## a-InGaO (In:Ga = 2:1), In atom (with a share of the trapped electrons; neighbours O at 2.12, 2.14, 2.20, 2.24 and 2.36 Å; nearest metal Ga at 3.08 Å; 2.83 Å from the defect) at interstitial H (charge -1; as a hydroxyl; nearest metals In at 2.5 Å, Ga at 2.7 Å, In at 2.8 Å, In at 2.8 Å and Ga at 2.9 Å)
HSE06 ΔSCF on r²SCAN geometries results
remark: not checked against measurements; a learned potential made the glass; it may ionize in a larger cell; metals trap two of the electrons, and in HSE06 such forms are almost never as stable as charge +1; includes a lasting rearrangement of the glass; without the cell's charged background, about 0.2 eV higher per unit of positive charge
In 3d core-level binding energy shift relative to the In average in the defect-free film: -0.20 eV

## MoSi2(s) formation via MoI4(g) + 8 SiH3Cl(g) → MoSi2(s) + 4 SiCl2(g) + 2 SiI2(g) + 12 H2(g)
optB88-vdW//rev-vdW-DF2 results
remark: this method missed its lab check, putting depositions too far uphill
electronic energy change of the reaction, ΔE: 4.93 eV
Gibbs free energy change at 200 °C for gaseous reactants and products each at 1 bar: -0.84 eV
Gibbs free energy change at 300 °C for gaseous reactants and products each at 1 bar: -1.90 eV
Gibbs free energy change at 400 °C for gaseous reactants and products each at 1 bar: -2.98 eV